DFT results

We ran DFT-PBEsol on Rh substituting for Co (site 2 of 3) in Ir2Co5 (R-3m) (20% Rh) and found that its lattice constant a is 2.609 Å, its lattice constant c is 43.36 Å, its mean distance from the doped site to its 12 nearest neighbours is 2.588 Å and its change in volume per atom is 3.363 %.
We ran DFT-HSE06 on CuIn4AlSe8 (P-42m) and found that its lattice constant a is 5.840 Å and its lattice constant c is 11.38 Å.
When La_Sc in rock-salt ScN (Fm-3m) (1 in 16) is calculated with DFT-r2SCAN, the lattice constant a is 4.561 Å, the mean distance from the doped site to its 6 nearest neighbours is 2.413 Å and the change in volume per atom is 4.258 %.
We ran DFT-PBEsol on tetragonal Fe5 Ni1 Pd1 Pt3 (P4mm) and found that its lattice constant a is 2.656 Å, its lattice constant c is 18.26 Å, its density is 13.27 g/cm³, its mean distance to the nearest neighbour is 2.603 Å and its shortest distance between two atoms is 2.489 Å.
When TiMoAuAl (Pmmm) is calculated with DFT-r2SCAN, the lattice constant a is 3.430 Å, the lattice constant b is 4.100 Å and the lattice constant c is 4.428 Å.
When Pd_Cu in tetragonal Cu1 Ge2 Zr1 (P4/nmm) (1 in 8) is calculated with DFT-r2SCAN, the lattice constant a is 3.795 Å, the lattice constant c is 9.236 Å, the mean distance from the doped site to its 8 nearest neighbours is 2.606 Å and the change in volume per atom is 0.799 %.
We ran DFT-PBEsol on Co_Cu in cubic Cu1 Pd7 (Fm-3m) (1 in 4) and found that its lattice constant a is 7.690 Å, its mean distance from the doped site to its 12 nearest neighbours is 2.708 Å and its change in volume per atom is -0.004 %.
We ran DFT-r2SCAN on Ga_Zn in tetragonal Cd1 Hg2 S4 Zn1 (I-42m) (1 in 4) and found that its lattice constant a is 5.804 Å, its lattice constant c is 11.57 Å, its mean distance from the doped site to its 4 nearest neighbours is 2.315 Å and its change in volume per atom is 1.242 %.